Relaxed structures from a DFT study of CH2OH adsorbed on Mo(110) precovered with 10.7 O per nm²

They can include metastable forms and reference structures, such as a clean host or a free molecule. Learned potentials proposed many of the starting structures, and made any amorphous part.

A slab (CH3Mo64O13), relaxed in rev-vdW-DF2 with the first 32 atoms held:
81
Lattice="10.9074 0 0 -3.6358 10.2836 0 0 0 22.5" pbc="T T F"
Mo 0 0 6
Mo 2.727 0 6
Mo 5.454 0 6
Mo 8.181 0 6
Mo -0.909 2.571 6
Mo 1.818 2.571 6
Mo 4.545 2.571 6
Mo 7.272 2.571 6
Mo -1.818 5.142 6
Mo 0.909 5.142 6
Mo 3.636 5.142 6
Mo 6.363 5.142 6
Mo -2.727 7.713 6
Mo 0 7.713 6
Mo 2.727 7.713 6
Mo 5.454 7.713 6
Mo 0.909 1.285 8.226
Mo 3.636 1.285 8.226
Mo 6.363 1.285 8.226
Mo 9.089 1.285 8.226
Mo 0 3.856 8.226
Mo 2.727 3.856 8.226
Mo 5.454 3.856 8.226
Mo 8.181 3.856 8.226
Mo -0.909 6.427 8.226
Mo 1.818 6.427 8.226
Mo 4.545 6.427 8.226
Mo 7.272 6.427 8.226
Mo -1.818 8.998 8.226
Mo 0.909 8.998 8.226
Mo 3.636 8.998 8.226
Mo 6.363 8.998 8.226
Mo 0.036 0.003 10.442
Mo 3.628 5.129 10.42
Mo -0.908 2.574 10.469
Mo 1.837 2.557 10.467
Mo 4.576 2.564 10.485
Mo 7.293 2.567 10.473
Mo 0.893 5.126 10.453
Mo 6.381 5.148 10.455
Mo 9.091 5.134 10.475
Mo -2.704 7.693 10.465
Mo 0.047 7.673 10.474
Mo 2.756 7.678 10.453
Mo 5.451 7.708 10.469
Mo 1.882 10.245 10.5
Mo -0.854 10.26 10.489
Mo 4.577 10.269 10.496
Mo 2.716 3.732 12.638
Mo 4.526 6.376 12.592
Mo 7.2 6.41 12.64
Mo -1.619 8.984 12.639
Mo 1.015 1.238 12.729
Mo 3.766 1.163 12.738
Mo 6.482 1.233 12.733
Mo 9.231 1.301 12.72
Mo 0.004 3.765 12.71
Mo 5.399 3.802 12.662
Mo 1.811 6.181 12.69
Mo -0.948 6.396 12.741
Mo 1.198 8.899 12.725
Mo 6.617 9.032 12.652
Mo 8.142 3.845 12.752
Mo 3.917 9.076 12.82
O 2.871 7.568 13.715
O -0.338 8.036 13.834
O 5.095 0.245 13.923
O 2.329 0.27 13.901
O 10.544 0.317 13.917
O 1.366 2.879 13.899
O 4.033 2.873 13.868
O 6.705 2.919 13.891
O 9.478 2.923 13.939
O 0.415 5.426 13.901
O 8.5 5.537 13.892
O 7.825 0.37 13.975
C 5.706 6.903 14.511
O 5.442 8.372 14.476
H 6.657 6.742 15.048
H 4.914 6.425 15.117
H 5.539 8.878 15.317

A slab (CH3Mo64O13), relaxed in rev-vdW-DF2 with the first 32 atoms held:
81
Lattice="10.9074 0 0 -3.6358 10.2836 0 0 0 22.5" pbc="T T F"
Mo 0 0 6
Mo 2.727 0 6
Mo 5.454 0 6
Mo 8.181 0 6
Mo -0.909 2.571 6
Mo 1.818 2.571 6
Mo 4.545 2.571 6
Mo 7.272 2.571 6
Mo -1.818 5.142 6
Mo 0.909 5.142 6
Mo 3.636 5.142 6
Mo 6.363 5.142 6
Mo -2.727 7.713 6
Mo 0 7.713 6
Mo 2.727 7.713 6
Mo 5.454 7.713 6
Mo 0.909 1.285 8.226
Mo 3.636 1.285 8.226
Mo 6.363 1.285 8.226
Mo 9.089 1.285 8.226
Mo 0 3.856 8.226
Mo 2.727 3.856 8.226
Mo 5.454 3.856 8.226
Mo 8.181 3.856 8.226
Mo -0.909 6.427 8.226
Mo 1.818 6.427 8.226
Mo 4.545 6.427 8.226
Mo 7.272 6.427 8.226
Mo -1.818 8.998 8.226
Mo 0.909 8.998 8.226
Mo 3.636 8.998 8.226
Mo 6.363 8.998 8.226
Mo 0.881 5.127 10.43
Mo 3.608 5.129 10.408
Mo 6.357 5.141 10.426
Mo 2.745 7.682 10.442
Mo 2.797 0.013 10.457
Mo -0.908 2.571 10.452
Mo 1.832 2.562 10.463
Mo 4.573 2.574 10.478
Mo 7.296 2.58 10.481
Mo 9.077 5.158 10.496
Mo -2.685 7.689 10.475
Mo 0.034 7.681 10.511
Mo 5.467 7.686 10.502
Mo -3.581 10.278 10.464
Mo 1.901 10.264 10.48
Mo 4.605 10.266 10.497
Mo 2.663 3.757 12.638
Mo 1.74 6.185 12.649
Mo 4.41 6.343 12.585
Mo 3.779 1.196 12.729
Mo 6.484 1.212 12.729
Mo 1.014 1.258 12.738
Mo 9.243 1.266 12.729
Mo -0.085 3.791 12.668
Mo 5.352 3.786 12.662
Mo 8.073 3.811 12.688
Mo 7.042 6.249 12.71
Mo 1.28 8.939 12.731
Mo 6.708 8.981 12.658
Mo -1.471 9.091 12.661
Mo 3.963 9.069 12.795
Mo -1.213 6.5 12.913
O 2.81 7.618 13.686
O 8.179 7.679 13.686
O 0.23 5.492 13.799
O -0.19 8.091 13.838
O 5.103 0.284 13.937
O 10.561 0.295 13.919
O 2.356 0.366 13.946
O 1.292 2.935 13.877
O 3.987 2.9 13.879
O 6.684 2.894 13.874
O 9.4 2.954 13.914
O 7.838 0.349 13.979
C 5.577 6.833 14.533
O 5.429 8.318 14.453
H 4.701 6.436 15.078
H 6.46 6.607 15.156
H 5.481 8.828 15.295

A slab (CH3Mo64O13), relaxed in rev-vdW-DF2 with the first 32 atoms held:
81
Lattice="10.9074 0 0 -3.6358 10.2836 0 0 0 22.5" pbc="T T F"
Mo 0 0 6
Mo 2.727 0 6
Mo 5.454 0 6
Mo 8.181 0 6
Mo -0.909 2.571 6
Mo 1.818 2.571 6
Mo 4.545 2.571 6
Mo 7.272 2.571 6
Mo -1.818 5.142 6
Mo 0.909 5.142 6
Mo 3.636 5.142 6
Mo 6.363 5.142 6
Mo -2.727 7.713 6
Mo 0 7.713 6
Mo 2.727 7.713 6
Mo 5.454 7.713 6
Mo 0.909 1.285 8.226
Mo 3.636 1.285 8.226
Mo 6.363 1.285 8.226
Mo 9.089 1.285 8.226
Mo 0 3.856 8.226
Mo 2.727 3.856 8.226
Mo 5.454 3.856 8.226
Mo 8.181 3.856 8.226
Mo -0.909 6.427 8.226
Mo 1.818 6.427 8.226
Mo 4.545 6.427 8.226
Mo 7.272 6.427 8.226
Mo -1.818 8.998 8.226
Mo 0.909 8.998 8.226
Mo 3.636 8.998 8.226
Mo 6.363 8.998 8.226
Mo 0.891 5.126 10.427
Mo 3.608 5.142 10.422
Mo 6.363 5.143 10.446
Mo 0.037 7.666 10.45
Mo -0.896 2.564 10.47
Mo 1.846 2.568 10.482
Mo 4.572 2.576 10.486
Mo 7.282 2.572 10.46
Mo 9.063 5.129 10.46
Mo -2.693 7.679 10.501
Mo 2.739 7.687 10.451
Mo 5.446 7.701 10.505
Mo -3.572 10.273 10.469
Mo -0.837 10.261 10.484
Mo 1.884 10.266 10.475
Mo 4.586 10.281 10.483
Mo -0.044 3.753 12.644
Mo 1.662 6.327 12.646
Mo 4.51 6.397 12.614
Mo 1.045 1.179 12.731
Mo 3.768 1.188 12.74
Mo 6.499 1.264 12.726
Mo 9.235 1.278 12.724
Mo 2.645 3.8 12.658
Mo 5.361 3.832 12.676
Mo 8.106 3.797 12.729
Mo -0.982 6.178 12.71
Mo 7.14 6.364 12.743
Mo -1.458 8.908 12.703
Mo 1.273 9.017 12.689
Mo 6.621 9.024 12.67
Mo 3.962 9.117 12.831
O 2.919 7.555 13.658
O 0.077 7.657 13.683
O 7.96 8.031 13.774
O 2.375 0.24 13.922
O 5.113 0.301 13.944
O 10.552 0.316 13.93
O 1.295 2.876 13.863
O 3.978 2.902 13.86
O 6.663 2.939 13.911
O 9.499 2.922 13.907
O 8.518 5.43 13.926
O 7.828 0.407 13.994
O 5.359 8.372 14.5
C 5.54 6.892 14.59
H 6.489 6.703 15.119
H 4.726 6.484 15.213
H 5.513 8.897 15.319

A slab (CH3Mo64O13), relaxed in rev-vdW-DF2 with the first 32 atoms held:
81
Lattice="10.9074 0 0 -3.6358 10.2836 0 0 0 22.5" pbc="T T F"
Mo 0 0 6
Mo 2.727 0 6
Mo 5.454 0 6
Mo 8.181 0 6
Mo -0.909 2.571 6
Mo 1.818 2.571 6
Mo 4.545 2.571 6
Mo 7.272 2.571 6
Mo -1.818 5.142 6
Mo 0.909 5.142 6
Mo 3.636 5.142 6
Mo 6.363 5.142 6
Mo -2.727 7.713 6
Mo 0 7.713 6
Mo 2.727 7.713 6
Mo 5.454 7.713 6
Mo 0.909 1.285 8.226
Mo 3.636 1.285 8.226
Mo 6.363 1.285 8.226
Mo 9.089 1.285 8.226
Mo 0 3.856 8.226
Mo 2.727 3.856 8.226
Mo 5.454 3.856 8.226
Mo 8.181 3.856 8.226
Mo -0.909 6.427 8.226
Mo 1.818 6.427 8.226
Mo 4.545 6.427 8.226
Mo 7.272 6.427 8.226
Mo -1.818 8.998 8.226
Mo 0.909 8.998 8.226
Mo 3.636 8.998 8.226
Mo 6.363 8.998 8.226
Mo 2.738 0.016 10.424
Mo -2.712 7.692 10.427
Mo -0.862 2.539 10.479
Mo 1.849 2.561 10.492
Mo 4.569 2.574 10.453
Mo 7.295 2.553 10.478
Mo -1.794 5.126 10.463
Mo 0.934 5.128 10.468
Mo 3.642 5.141 10.488
Mo 6.377 5.135 10.468
Mo -0.004 7.715 10.483
Mo 2.747 7.691 10.462
Mo 5.473 7.683 10.473
Mo 4.592 10.246 10.496
Mo -3.582 10.251 10.481
Mo 1.841 10.273 10.456
Mo 8.236 3.699 12.633
Mo -0.918 6.346 12.609
Mo 0.977 9.008 12.554
Mo 1.074 1.21 12.738
Mo 6.484 1.25 12.663
Mo 9.254 1.173 12.731
Mo 3.805 1.269 12.696
Mo 0.032 3.795 12.742
Mo 2.812 3.811 12.725
Mo 5.52 3.806 12.721
Mo 7.337 6.326 12.697
Mo 1.823 6.414 12.736
Mo 4.604 6.355 12.733
Mo 6.5 8.823 12.681
Mo 3.674 8.977 12.745
Mo -1.74 8.895 12.782
O 2.548 0.22 13.886
O 10.58 0.178 13.864
O 7.75 0.32 13.887
O 4.149 2.849 13.917
O 1.388 2.856 13.895
O 6.852 2.854 13.874
O 9.531 2.868 13.902
O 5.987 5.437 13.909
O 0.366 5.491 13.875
O 3.153 5.485 13.901
O 5.051 8.025 13.879
O 2.154 8.12 13.878
O -2.15 6.524 14.548
C -1.69 7.923 14.771
H -1.944 5.902 15.281
H -0.733 7.883 15.312
H -2.447 8.45 15.378

A slab (Mo64O12), relaxed in rev-vdW-DF2 with the first 32 atoms held:
76
Lattice="10.9074 0 0 -3.6358 10.2836 0 0 0 22.5" pbc="T T F"
Mo 0 0 6
Mo 2.727 0 6
Mo 5.454 0 6
Mo 8.181 0 6
Mo -0.909 2.571 6
Mo 1.818 2.571 6
Mo 4.545 2.571 6
Mo 7.272 2.571 6
Mo -1.818 5.142 6
Mo 0.909 5.142 6
Mo 3.636 5.142 6
Mo 6.363 5.142 6
Mo -2.727 7.713 6
Mo 0 7.713 6
Mo 2.727 7.713 6
Mo 5.454 7.713 6
Mo 0.909 1.285 8.226
Mo 3.636 1.285 8.226
Mo 6.363 1.285 8.226
Mo 9.089 1.285 8.226
Mo 0 3.856 8.226
Mo 2.727 3.856 8.226
Mo 5.454 3.856 8.226
Mo 8.181 3.856 8.226
Mo -0.909 6.427 8.226
Mo 1.818 6.427 8.226
Mo 4.545 6.427 8.226
Mo 7.272 6.427 8.226
Mo -1.818 8.998 8.226
Mo 0.909 8.998 8.226
Mo 3.636 8.998 8.226
Mo 6.363 8.998 8.226
Mo 8.188 7.687 10.406
Mo -0.902 10.271 10.446
Mo -0.857 2.541 10.493
Mo 1.846 2.552 10.494
Mo 4.559 2.571 10.46
Mo 7.296 2.561 10.484
Mo -1.787 5.124 10.456
Mo 0.946 5.119 10.469
Mo 3.643 5.142 10.488
Mo 6.376 5.138 10.467
Mo 0.014 7.697 10.469
Mo 2.751 7.692 10.472
Mo 5.469 7.698 10.477
Mo -3.6 10.252 10.483
Mo 1.837 10.269 10.459
Mo 4.591 10.253 10.496
Mo 7.351 6.309 12.644
Mo -0.923 6.396 12.582
Mo 0.967 9.004 12.574
Mo 9.261 1.189 12.732
Mo 3.815 1.284 12.7
Mo 6.487 1.264 12.658
Mo 8.244 3.741 12.664
Mo 2.811 3.822 12.735
Mo 5.522 3.814 12.724
Mo 4.599 6.367 12.736
Mo 6.505 8.835 12.701
Mo -1.737 8.898 12.656
Mo 3.666 8.985 12.748
Mo 1.076 1.219 12.756
Mo 0.035 3.815 12.752
Mo 1.819 6.43 12.751
O 2.605 0.069 13.829
O 10.591 0.2 13.865
O 7.754 0.334 13.879
O 1.393 2.86 13.903
O 4.149 2.854 13.923
O 6.856 2.859 13.873
O 9.536 2.875 13.901
O 0.323 5.526 13.866
O 3.148 5.484 13.908
O 6.021 5.459 13.886
O 5.056 8.029 13.875
O 2.17 8.134 13.888
